{"formula": "Cu(111): SiH2OC(CF3)(CHC(CF3)(O))* -> SiHOC(CF3)(CHC(CF3)(O))* + H*", "xc": "rev-vdW-DF2", "remark": "not checked against measurements", "ΔE of reaction with adsorbates at infinite separation [eV]": 0.12}
{"formula": "hydroxylated α-Al2O3(0001) with 15.3 bridging OH/nm²", "case": "reaction O-H* + O-AlMe(OiPr)* → (O)2Al(OiPr)* + CH4 (later ligand exchange; following O-H* + AlMe2(OiPr) → O-AlMe(OiPr)* + CH4; the grafted Al is bonded to one O and one OH of the surface), lateral cell area of 1.37 nm²", "xc": "rev-vdW-DF2//r²SCAN+rVV10", "remark": "not checked against measurements", "ΔE_rxn (separated products) [eV]": -0.54, "reaction energy to the adsorbed products, before desorption [eV]": -0.73, "desorption energy E_des (gaseous product) [eV]": 0.19}
{"formula": "reaction IrF* → Ir* + F* on Ir(111) precovered with 3.9 CO per nm²", "case": "lateral cell area: 1.03 nm²", "xc": "r²SCAN+rVV10//rev-vdW-DF2", "remark": "this method puts whole depositions too far uphill", "ΔE of reaction with adsorbates at infinite separation [eV]": 1.42}
{"formula": "amorphous MoO3, OH coverage 4.1 nm⁻² (native MoOx model)", "case": "reaction O-H* + MoO2Cl2 → O-MoO2Cl* + HCl at a full inhibitor layer of aniline (bound by aniline + OH* → C6H6N* + H2O; 2.7 per nm²), slab cell with a surface area of 1.46 nm²", "xc": "r²SCAN+rVV10", "remark": "not checked against measurements; one patch of a glass that a learned potential made", "reaction energy before product desorption, relative to the separated reactants [eV]": -0.55, "reaction energy from the separated reactants to the separated products [eV]": -0.08}
{"formula": "step in which adsorbed Rh(CH2CHCH2)3 and adsorbed H react to give adsorbed Rh(CH2CHCH2)2 and adsorbed CH3CHCH2 on Rh(211)", "xc": "optB88-vdW//rev-vdW-DF2", "remark": "this method puts whole depositions too far uphill", "ΔE of reaction with adsorbates at infinite separation [eV]": -0.91}
{"formula": "clean molybdenum (110) surface", "case": "reaction Mo(CO)6 → Mo(CO)5* + CO* at a full inhibitor layer of butanethiol (bound by BuSH → C4H9S* + ½ H2; 5.9 per nm²), less one molecule per cell,, slab cell with a surface area of 1.54 nm²", "xc": "rev-vdW-DF2//r²SCAN+rVV10", "remark": "not checked against measurements; the inhibitors move aside, over an unknown barrier", "reaction energy before product desorption, relative to the separated reactants [eV]": -1.16}
{"formula": "AlCl2* + CuCl* → AlCl3* + Cu* on θ-CuAl2(001) (Al termination)", "xc": "rev-vdW-DF2", "remark": "this method puts whole depositions too far uphill; the surface itself rearranges", "ΔE of reaction with adsorbates at infinite separation [eV]": -0.06}
{"formula": "amorphous SiO2 with 4.1 OH per nm², carrying the product of Ru(chd)(CO)3 → Ru(chd)(CO)2* + CO", "case": "reaction Ru(chd)(CO)2* + H2 → Ru(chd)(CO)(H2)* + CO (with the co-reactant's H-H bond parted), 1.45 nm² cell", "xc": "ωB97M-V//r²SCAN+rVV10", "remark": "not checked against measurements; one patch of a glass that a learned potential made; the precursor's own reaction is doubtful; the slab has a lower form", "reaction energy before product desorption, relative to the separated reactants [eV]": 0.81, "reaction energy from the separated reactants to the separated products [eV]": 0.95, "desorption energy E_des of the gas-phase product [eV]": 0.14}